Computed values

HfZrSn2Se8 (P-1) was studied in optB86b-vdW (remark: doubtful: it includes the strain energy of another functional's geometry), where its formation enthalpy equals -0.80 eV/atom.
A (100)-oriented surface of GaAlBAs3 (Imm2) (5.6 Å film) was studied in vdW-DF3-opt2, where its calculated band gap Eg equals 0.00 eV.
Within PBEsol, a (11-20)-oriented surface of Zr2PtPdGa2 (P-6m2) (11.2 Å film) is found to have a workfunction of 4.65 eV.
A (0001)-oriented surface of In2Te (P-3m1) (5.5 Å film) was studied in r2SCAN, where its average nearest-neighbor distance equals 3.163 Å, its separation of the film's two opposite outermost atomic planes equals 3.692 Å and its shortest interatomic distance equals 3.163 Å.
An Ir-for-Co substitution (IrCo) (12-fold site) in La2YCo9 (C2/m) (1 in 27) was studied in r2SCAN, where its D(E) averaged from about 0.4 eV below to about 0.4 eV above EF equals 0.824 states/eV per atom, its spin polarization near the Fermi level equals -48.57 %, its cell spin magnetic moment equals 35.36 μ_B and its largest local magnetic moment (spin contribution) equals 1.896 μ_B.
A (110)-oriented surface of PdAgZn2 (Fm-3m) (6.5 Å film) was studied in PBEsol, where its surface energy γ equals 1.19 J/m².
Within PBEsol, an Al-for-Pt substitution (AlPt) in Zr4PtAg (P4/mmm) (1 in 4) is found to have a substitution energy E_sub of 1.80 eV.
Within HSE06, a (010)-oriented surface of In4GaTe3Se2 (R3m) (8.4 Å film) is found to have a D(E) averaged from about 0.2 eV below to about 0.2 eV above EF of 0.211 states/eV per atom.
A Hf-for-Ba substitution (HfBa) in BaNiO3 (P6_3mc) (1 in 6) was studied in BLYP, where its calculated largest energy gap near the Fermi level equals 0.611 eV and its calculated energy gap between occupied and unoccupied states equals 0.000 eV.
Within r2SCAN, YCuSb2 (P4/nmm) is found to have a D(E) averaged from about 0.2 eV below to about 0.2 eV above EF of 0.293 states/eV per atom.
Within HSE06, a (100)-oriented surface of BaSrW2O8 (I-4m2) (11.8 Å film) is found to have a calculated min. direct gap of 6.195 eV.
A (001) slab of ZrTaSi (about 7 Å thick (on the ordered crystal's own axes), with Ti for the outermost Zr) was studied in HSE06, where its D(E) averaged from about 0.2 eV below to about 0.2 eV above EF equals 0.567 states/eV per atom.
A neutral H interstitial in Ca2NH (Fd-3m) (32-atom cell, from the pure elements) was studied in r2SCAN+D3(BJ) (remark: doubtful: it includes the strain energy of another functional's geometry), where its E_f equals 0.68 eV.
Within HSEsol, a (11-20)-oriented surface of Li4ZnN2 (R-3m) (7.2 Å film) is found to have an ionization potential of 4.43 eV.
A 2D form of AlSe was studied in HSE06@PBE, where its ionization potential equals 5.70 eV.
A neutral Te-on-In antisite (TeIn) (site 3 of 3) in InTe (C2/m) (36-atom cell, In-rich) was studied in LDA (remark: doubtful: it includes the strain energy of another functional's geometry), where its E_f equals 2.32 eV.
A 2D form of InSb3STe5 (Cm) (1 layer) was studied in vdW-DF3-opt2 (remark: doubtful), where its electron affinity (EA) equals 4.89 eV.
Within OFR2, a neutral O vacancy in MgSc3O (Pm-3m) (40-atom cell) is found to have a D(E) averaged from about 0.4 eV below to about 0.4 eV above EF of 0.770 states/eV per atom.
Within HSEsol, MnFe8Pd3 (Pmmm) is found to have a calculated band gap Eg of 0.00 eV.
A Mn-for-Sn substitution (MnSn) in Pd5SnSe (P4/mmm) (1 in 4) was studied in HSE06, where its cell spin magnetic moment equals 6.649 μ_B and its largest local magnetic moment (spin contribution) equals 4.572 μ_B.
Within LDA, a neutral vacant Ge site (VGe) in MgLa2Ge2 (P4/mbm) (30-atom cell, from the pure elements) (remark: doubtful: it includes the strain energy of another functional's geometry) is found to have an E_f of 2.46 eV.
The (11-20) surface of BeCd4SSe4 (R3m) (8.2 Å film) was studied in PBEsol, where its surface energy γ equals 0.27 J/m².
Within PBEsol, a neutral vacant Fe site (VFe) in LaFeO3 (Imma) (40-atom cell, from the pure elements) (remark: doubtful) is found to have an E_f of 1.06 eV.
Within mBEEF, a neutral vacant In site (VIn) in Pd2InO4 (I4_1/a) (28-atom cell) is found to have a D(E) averaged from about 0.4 eV below to about 0.4 eV above EF of 0.569 states/eV per atom.
Within N12, a (10-10)-oriented surface of V3Mo2Cr4 (P-3m1) (3.6 Å film) is found to have a workfunction of 3.79 eV.
Within PET-OMat-S+D3(BJ) (machine-learned potential), a Zn-for-Al substitution (ZnAl) (site 1 of 3) in Ga3Al3P5Sb (P3m1) (1 in 9) is found to have a substitution energy E_sub of 0.39 eV.
A neutral Au-on-Cu antisite (AuCu) (next to 1 Au, 1 Cu and 6 Sn) in AuCu3Sn2Bi2 (P3m1) (32-atom cell, from the pure elements) was studied in SOGGA (remark: doubtful: it includes the strain energy of another functional's geometry), where its E_f equals -0.41 eV.
A 2D form of Sn2Se3 (P-3m1) (2 layers) was studied in MS0, where its D(E) averaged from about 0.2 eV below to about 0.2 eV above EF equals 0.347 states/eV per atom.
Within PBEsol, a (10-10)-oriented surface of NbMo2 (P-3m1) (11.6 Å film) is found to have a workfunction of 3.99 eV.
Within vdW-DF3-opt1, a Ti-for-Ta substitution (TiTa) in TaNbCo3Cu (R3m) (1 in 4) (remark: doubtful: it includes the strain energy of another functional's geometry) is found to have a substitution energy E_sub of -0.29 eV.
Within PBEsol, the (100) surface of V8N (P42/mnm) (17.2 Å film) is found to have a surface energy γ of 2.97 J/m².
Within PBEsol, TaW3 (Immm) is found to have a lowest zone-centre optic mode frequency (negative when imaginary) of 147.2 1/cm.